DFT results

Q: What does HSE06-D3(BJ)//r²SCAN+rVV10 give for the reaction ZnCl* + F* + SiCl4(g) → ZnCl2* + SiFCl3(g) at a top Zn atom (originally bonded to 5 F) on (101) facet of ZnF₂ (1.32 nm² supercell) (remark: not checked against measurements; a state may be metastable)?
A: The reaction energy of the ligand's uptake is -0.82 eV.

Q: What does rev-vdW-DF2//r²SCAN+rVV10 give for the reaction Al(tfac)* + F* + Htfac(g) → Al(tfac)2* + HF(g) (tfac = trifluoroacetylacetonate) at a top Al atom (originally bonded to 5 F) on surface site with coordination number 5 on α-AlF₃(011̄2) (1.92 nm² supercell) (remark: not checked against measurements; a state may be metastable)?
A: The reaction energy of the ligand's uptake is 0.87 eV.

Task: estimate the ωB97M-V//r²SCAN+rVV10 result for the reaction Zr(dmae)* + F* + Hdmae(g) → Zr(dmae)2* + HF(g) (dmae = 2-dimethylaminoethoxide) at the added Zr atom (originally bonded to 6 F) on β-phase ZrF₄(100) with a single added ZrF₄ unit (1.54 nm² supercell) (remark: not checked against measurements).
Answer: reaction energy of the ligand's uptake -0.70 eV

Q: What does rev-vdW-DF2//r²SCAN+rVV10 give for the reaction Al(CH3CN)* + CH3CN(g) → Al(CH3CN)2* at a top Al atom (originally bonded to 3 F and 3 O) on fluorinated α-Al2O3(0001), with 10.2 F per nm² (in a rebuilt form of the surface, 1.37 nm² cell) (remark: not checked against measurements; a state may be metastable; the surface has many rebuilt forms, and lower ones may exist)?
A: The reaction energy of the ligand's uptake is -0.88 eV.

Q: What does r²SCAN+rVV10 give for the reaction NiCl2* + PMe3(g) → NiCl2(PMe3)* at the added Ni atom (originally bonded to 3 Ni) on (111) surface of nickel with one adatom (1.30 nm² supercell) (remark: not checked against measurements; a state may be metastable)?
A: The reaction energy of the ligand's uptake is -1.94 eV.

Task: estimate the r²SCAN+rVV10 result for the reaction Y(OCH3)2* + F* + CH3OH(g) → Y(OCH3)3* + HF(g) at a top Y atom (originally bonded to 3 O and 3 F) on surface-fluorinated bixbyite Y₂O₃(111) (F coverage: 3.1 atoms/nm²) (1.94 nm² supercell) (remark: not checked against measurements).
Answer: reaction energy of the ligand's uptake 0.59 eV

Task: estimate the RPBE//r²SCAN+rVV10 result for the reaction Sn* + F* + HI(g) → SnI* + HF(g) at a top Sn atom (originally bonded to 5 O and 1 F) on rutile-structured SnO₂(110) after surface fluorination to 9.3 F/nm² (1.29 nm² supercell) (remark: not checked against measurements; sensitive to the slab's thickness).
Answer: reaction energy of the ligand's uptake -0.22 eV

Task: estimate the HSE06-D3(BJ)//r²SCAN+rVV10 result for the reaction Ca* + F* + Ga(NMe2)3(g) → Ca(NMe2)* + GaF(NMe2)2(g) at a top Ca atom (originally bonded to 7 F) on CaF2(111) (1.52 nm² cell) (remark: not checked against measurements).
Answer: reaction energy of the ligand's uptake 1.39 eV

Q: What does RPBE//r²SCAN+rVV10 give for the reaction Zr(N2H4)* + N2H4(g) → Zr(N2H4)2* at a top Zr atom (originally bonded to 6 F; already out on the surface, 6.4 Å from its lattice site) on fluorine-terminated m-ZrO₂(1̄11) with a F surface density of 18.0 nm⁻² (rebuilt surface structure, A_cell = 1.33 nm²) (remark: not checked against measurements; a state may be metastable; includes a rearrangement of the surface; the surface has many rebuilt forms, and lower ones may exist; the surface is metastable, as it has a lower form)?
A: The reaction energy of the ligand's uptake is -1.15 eV.

Q: What does r²SCAN+rVV10 give for the reaction Mg* + N2H4(g) → Mg(N2H4)* at a top Mg atom (originally bonded to 5 F) on (110) facet of MgF₂ (1.58 nm² supercell) (remark: not checked against measurements)?
A: The reaction energy of the ligand's uptake is -2.14 eV.

Q: What does r²SCAN+rVV10 give for the reaction Fe(hfac)* + F* + Hhfac(g) → Fe(hfac)2* + HF(g) at a top Fe atom (originally bonded to 5 F) on 5-coordinated surface site of FeF₃ (011̄2) (1.33 nm² supercell) (remark: not checked against measurements; a state may be metastable; crowded by its periodic images)?
A: The reaction energy of the ligand's uptake is 1.33 eV.

Q: What does HSE06-D3(BJ)//r²SCAN+rVV10 give for the reaction Sc(NH3)* + NH3(g) → Sc(NH3)2* at a top Sc atom (originally bonded to 6 F) on sixfold-coordinated site on ScF₃(100) (1.62 nm² supercell) (remark: not checked against measurements; a state may be metastable)?
A: The reaction energy of the ligand's uptake is -0.32 eV.

Task: estimate the rev-vdW-DF2//r²SCAN+rVV10 result for the reaction Cu* + pyridine(g) → Cu(py)* (py = pyridine) at a top Cu atom (originally bonded to 3 Br) on (110) facet of CuBr (1.78 nm² supercell) (remark: not checked against measurements; the whole slab distorted, so it may not be the real surface).
Answer: reaction energy of the ligand's uptake -1.02 eV

Q: What does RPBE//r²SCAN+rVV10 give for the reaction FeCl2* + pyridine(g) → FeCl2(py)* (py = pyridine) at the added Fe atom (originally bonded to 4 Fe) on (110) surface of iron with one adatom (1.44 nm² supercell) (remark: not checked against measurements; a state may be metastable)?
A: The reaction energy of the ligand's uptake is -1.02 eV.

Task: estimate the ωB97M-V//r²SCAN+rVV10 result for the reaction Ga(NMe2)* + F* + HNMe2(g) → Ga(NMe2)2* + HF(g) at a top Ga atom (originally bonded to 3 N and 3 F) on GaN(0001), with three F for every four top Ga atoms (1.40 nm² cell) (remark: not checked against measurements; a state may be metastable; the polar slab has an unscreened field).
Answer: reaction energy of the ligand's uptake 0.31 eV

Task: estimate the RPBE//r²SCAN+rVV10 result for the reaction ZrI* + F* + SiI4(g) → ZrI2* + SiFI3(g) at the added Zr atom (originally bonded to 6 F) on β-phase ZrF₄(100) with a single added ZrF₄ unit (1.54 nm² supercell) (remark: not checked against measurements).
Answer: reaction energy of the ligand's uptake 0.05 eV